First-principles data

With PBEsol on r2SCAN geometries, we obtain for vacancy-mediated Be diffusion in ruthenium monoaluminide (Pm-3m) (substitutional on the Ru site, paired with V_Ru) (remark: not checked against measurements; an upper bound; activation energies built on it missed their lab check) a 3D migration barrier of 2.46 eV and a peak energy of the highest impurity–vacancy exchange step, measured from the most strongly bound impurity–vacancy pair of 2.07 eV. With DFT (r2SCAN), we obtain for diffusion of the pair of substitutional O and a vacancy on N sites along the (10-13) twin boundary in WC-type TaN (remark: not checked against measurements) a diffusion barrier along [1-210] of 2.68 eV, a diffusion barrier along [30-3-2] of 5.25 eV, a lowest-direction migration energy relative to bulk of -1.39 eV and a migration barrier in the easiest direction minus the bulk's, plus the segregation energy of -5.63 eV. With PBEsol on r2SCAN geometries, we obtain for vacancy-mediated Bi diffusion in titanium disilicide (Fddd) (substitutional on the Si site, paired with V_Si, lattice parameters a < b < c) (remark: not checked against measurements; activation energies built on it missed their lab check) an in-plane migration barrier, (001) plane of 1.28 eV, an upper bound on the barrier to 3D long-range migration, E_m of 1.32 eV and a peak energy of the highest impurity–vacancy exchange step, measured from the most strongly bound impurity–vacancy pair of 0.85 eV. With RPBE on r2SCAN geometries, we obtain for Fe migration by the vacancy mechanism in Al (Fm-3m) (on Al's site, paired with a vacancy of Al) (remark: not checked against measurements) a 3D migration barrier of 1.17 eV, a peak energy of the highest impurity–vacancy exchange step, measured from the most strongly bound impurity–vacancy pair of 1.17 eV and an impurity–vacancy binding energy (positive if attractive) of -0.02 eV. Calculations on Ru interstitial migration in bromellite (beryllium monoxide) (path: the lowest for long-range travel within one plane, charge +1) with DFT (PBEsol) (remark: not checked against measurements) yield a diffusion energy barrier of 1.15 eV. With DFT (PBEsol), we obtain for Zn interstitial migration in fluorite calcium difluoride (path: the lowest for long-range travel, charge +2) (remark: not checked against measurements) a diffusion energy barrier of 1.95 eV. With RPBE, we obtain for V_Ag-mediated Zn_Ag diffusion in face-centered cubic metallic silver (path: the lowest for long-range travel) a diffusion energy barrier of 0.43 eV. Calculations on Os migration by the vacancy mechanism in NbN (P-6m2) (on N's site, paired with a vacancy of N) with RPBE on r2SCAN geometries (remark: not checked against measurements; activation energies built on it missed their lab check) yield an in-plane migration barrier, (001) plane of 3.04 eV, an upper bound on the barrier to 3D long-range migration, E_m of 4.04 eV and a peak energy of the highest impurity–vacancy exchange step, measured from the most strongly bound impurity–vacancy pair of 2.12 eV. With DFT (r2SCAN), we obtain for Fe interstitial migration in vanadium aluminium carbide (P63/mmc) (remark: not checked against measurements) an in-plane migration barrier, (001) plane of 0.33 eV, an upper bound on the barrier to 3D long-range migration, E_m of 4.74 eV and a transition-state solution energy of Fe, highest saddle, vs. elemental bulk Fe of 3.45 eV. With RPBE, we obtain for diffusion of the pair of substitutional Si and a vacancy on Ti sites along the Σ13 (510)[001] symmetric tilt grain boundary in rock-salt TiN (remark: not checked against measurements; not relaxed in its magnetic state) a diffusion barrier along [001] of 2.20 eV, a lowest-direction migration energy relative to bulk of -1.12 eV and a migration barrier in the easiest direction minus the bulk's, plus the segregation energy of -2.22 eV. With RPBE, we obtain for diffusion of the interstitial N along the Σ11 (113)[1-10] symmetric tilt grain boundary in fluorite NiSi2 (remark: not checked against measurements; some host atoms leave their sites in the lowest form) a diffusion barrier along [1-10] of 1.43 eV, a diffusion barrier along [33-2] of 1.43 eV, a lowest-direction migration energy relative to bulk of 1.10 eV and a migration barrier in the easiest direction minus the bulk's, plus the segregation energy of -0.55 eV. With RPBE on r2SCAN geometries, we obtain for vacancy-mediated vanadium diffusion in tungsten hemicarbide (P-31m) (substitutional on the W site, paired with V_W) (remark: not checked against measurements; activation energies built on it missed their lab check) a diffusion barrier along [001] of 2.55 eV, an upper bound on the barrier to 3D long-range migration, E_m of 2.72 eV and a peak energy of the highest impurity–vacancy exchange step, measured from the most strongly bound impurity–vacancy pair of 2.21 eV. Calculations on Sn interstitial migration in zirconium disilicide (Cmcm) (with b the longest axis and c the shortest) with DFT (r2SCAN) (remark: not checked against measurements) yield an in-plane migration barrier, (010) plane of 2.01 eV, a 3D migration barrier of 2.95 eV and a transition-state solution energy of Sn, highest saddle, vs. elemental bulk Sn of 5.84 eV. Calculations on Ti interstitial migration in molybdenum monophosphide (P-6m2) with RPBE on r2SCAN geometries (remark: not checked against measurements) yield an in-plane migration barrier, (001) plane of 0.64 eV, a 3D migration barrier of 0.67 eV and a transition-state solution energy of Ti, highest saddle, vs. elemental bulk Ti of 6.10 eV. With optB86b-vdW on r2SCAN geometries, we obtain for Ag interstitial migration in elemental tantalum (P42/mnm) (remark: not checked against measurements; a lower path may be missing; activation energies built on it missed their lab check) a diffusion barrier along [001] of 0.94 eV and a 3D migration barrier of 1.14 eV. Calculations on S interstitial migration in rhombohedral lanthanum aluminium oxide (R-3c) (path: the lowest for long-range travel along one line, charge +2) with DFT (r2SCAN) (remark: an unconfirmed saddle; not checked against measurements) yield a diffusion energy barrier of 1.80 eV.